Simulation summary

Crystal; Case; Method; Mean distance to the nearest neighbour [Å]; Height between the outermost atoms [Å]; Distance from a replaced site to the nearest atom of the rest of the film [Å]
InAs; slab cut parallel to the (110) plane, thickness ~9 Å, N replacing the outermost As atoms; GGA-PBEsol; 2.290; 5.266; 2.119